DFT results

We ran OFR2 on NiRh$_{2}$MgC (P4/mmm, #123) (ε$_{biax}$ = -0.8% in the (110) plane) and found that its D(E) averaged from about 0.2 eV below to about 0.2 eV above E$_{F}$ is 0.276 states/eV per atom, its strain energy is 1.820 meV/atom and its average in-plane normal stress (+ tensile, − compressive) is -2.852 GPa.

When WPtCu (P4/nmm) (-2% biaxial strain in the (110) plane) is calculated with r2SCAN+D3(BJ)+SOC, the volume is 14 Å3/atom.

We ran r²SCAN on CaRa$_{3}$O$_{4}$ (Cmmm, #65) and found that its volume is 21 Å3/atom.

We ran r²SCAN on HfSeH2 (Pmn21) (-2% uniaxial strain along [100]) and found that its volume is 12 Å3/atom.

We ran EAM (force field) on CuTi$_{3}$ (Pm$\bar{3}$n, #223) and found that its polycrystalline shear modulus in the Voigt-Reuss-Hill approximation is 26.41 GPa, its Young's modulus E in the Hill approximation is 72.57 GPa, its c$_{11}$ is 210.4 GPa, its c$_{12}$ is 38.63 GPa, its c$_{44}$ is 8.54 GPa and its ν$_{VRH}$ is 0.374.

When NbLiF$_{6}$ (Fm$\bar{3}$m, #225) is calculated with PBEsol, the static k value is 6.

We ran AM05 on CsH$_{2}$N (P2$_{1}$/m, #11) and found that its min. optical phonon freq. at Γ (imag. as negative) is 37.82 cm^-1, its average high-frequency dielectric constant is 2.805 and its orientationally averaged refractive index in the long-wavelength limit is 1.675.

When Zn$_{3}$Pt$_{3}$Mg$_{2}$ (Amm2, #38) is calculated with r²SCAN, the D(E) averaged from about 0.2 eV below to about 0.2 eV above E$_{F}$ is 0.227 states/eV per atom.